According to OFR2, CuGeRh2 [No. 225] has a D(E) averaged from about 0.4 eV below to about 0.4 eV above EF of 0.445 states/eV per atom.

According to SCAN, the point defect P_N (site 4 of 6) in N6Ta3TiW2 [No. 156] (16.7% P) has a D(E) averaged from about 0.4 eV below to about 0.4 eV above EF of 0.302 states/eV per atom, a spin polarization near EF of -20.02 %, a total spin moment ms of the cell of 0.727 μB and a maximum site-projected spin moment of 0.407 μB.

At the optPBE-vdW level, the neutral point defect Vac_Co in Co4Hf3Si4 [No. 71] (33-atom cell) shows a D(E) averaged from about 0.4 eV below to about 0.4 eV above EF of 0.637 states/eV per atom.

At the DFT-PBEsol level, the neutral point defect La_i in BaBiLa [No. 139] (30-atom cell) shows a D(E) averaged from about 0.4 eV below to about 0.4 eV above EF of 1.083 states/eV per atom.

At the hybrid DFT (HSE06) level, AuZr [No. 123] shows a D(E) averaged from about 0.4 eV below to about 0.4 eV above EF of 0.874 states/eV per atom.

At the TM level, Fe3CoN4 [P-43m] shows a D(E) averaged from about 0.4 eV below to about 0.4 eV above EF of 0.565 states/eV per atom and a formation energy referenced to the F-43m phases of CoN and FeN of -19.47 meV atom⁻¹.

According to hybrid DFT (HSE06), Cd substituting for Ti (7-fold site) in Ti3B4 [C2/m] (1 in 15) has a D(E) averaged from about 0.4 eV below to about 0.4 eV above EF of 0.248 states/eV per atom.

At the vdW-DF2 level, rock-salt CTa [No. 225] shows a D(E) averaged from about 0.4 eV below to about 0.4 eV above EF of 0.319 states/eV per atom.

According to DFT-PBEsol, Cd substituting for Au (site 1 of 3) in Ba4SrAu5 [P4/mmm] (20% Cd) has a D(E) averaged from about 0.4 eV below to about 0.4 eV above EF of 0.730 states/eV per atom.

According to DFT (LDA), HfTe4W [No. 8] has a D(E) averaged from about 0.4 eV below to about 0.4 eV above EF of 0.653 states/eV per atom.

At the HISS level, Ti2TaSi6 [C222] shows a D(E) averaged from about 0.4 eV below to about 0.4 eV above EF of 0.228 states/eV per atom.

At the DFT (LDA) level, a neutral Pd vacancy in Pd2ZnIn [Fm-3m] (32-atom cell) shows a D(E) averaged from about 0.4 eV below to about 0.4 eV above EF of 0.339 states/eV per atom.

At the DFT (r2SCAN) level, Co8MnAl3Ga4 [Pm-3m] shows a D(E) averaged from about 0.4 eV below to about 0.4 eV above EF of 0.494 states/eV per atom, a spin polarization near EF of 30.82 %, a maximum site-projected spin moment of 3.386 μB and a formation energy referenced to the Fm-3m phases of Co2MnGa and Co2AlGa of 4.484 meV atom⁻¹.

According to HSE06+D3(BJ), TiMo4S8Se2 [Cm] has a D(E) averaged from about 0.4 eV below to about 0.4 eV above EF of 0.214 states/eV per atom.

At the BEEF-vdW level, the point defect Pb_Ga in CrGaPt6 [No. 123] (1 in 4) shows a D(E) averaged from about 0.4 eV below to about 0.4 eV above EF of 0.955 states/eV per atom, a spin polarization near EF of 42.54 %, a total spin moment ms of the cell of 11.1 μB and a maximum site-projected spin moment of 2.882 μB.

According to GAM, the point defect Si_Ge in GeMgPdPt [No. 216] (1 in 8) has a D(E) averaged from about 0.4 eV below to about 0.4 eV above EF of 0.443 states/eV per atom.

According to DFT-PBEsol, Bi substituting for Zr (site 3 of 3) in Hf3Zr5N8 [R-3m] (1 in 10) has a D(E) averaged from about 0.4 eV below to about 0.4 eV above EF of 0.315 states/eV per atom.

At the r2SCAN+D3(BJ) level, the neutral point defect Vac_N (site 4 of 7) in Al2Ga6N7P [No. 156] (48-atom cell) shows a D(E) averaged from about 0.4 eV below to about 0.4 eV above EF of 0.088 states/eV per atom.

At the DFT (r2SCAN) level, Rh3Zn [No. 194] shows a D(E) averaged from about 0.4 eV below to about 0.4 eV above EF of 1.164 states/eV per atom.

According to hybrid DFT (HSE06), Ag6As2Sr [No. 123] has a D(E) averaged from about 0.4 eV below to about 0.4 eV above EF of 0.254 states/eV per atom.

According to HSE03, the neutral point defect Vac_Ta (next to 1 Nb and 7 W) in ordered Ta0.75Nb0.25W2 [No. 156] (36-atom cell) has a D(E) averaged from about 0.4 eV below to about 0.4 eV above EF of 0.470 states/eV per atom.

According to HSEsol, the neutral point defect Zn_Y in In6YZn [No. 123] (32-atom cell) has a D(E) averaged from about 0.4 eV below to about 0.4 eV above EF of 0.411 states/eV per atom.

At the hybrid DFT (HSE06) level, the point defect Al_Ge in GePt2Y [No. 62] (1 in 8) shows a D(E) averaged from about 0.4 eV below to about 0.4 eV above EF of 0.274 states/eV per atom.

According to rVV10, Mo2S8TaV [No. 25] has a D(E) averaged from about 0.4 eV below to about 0.4 eV above EF of 0.549 states/eV per atom.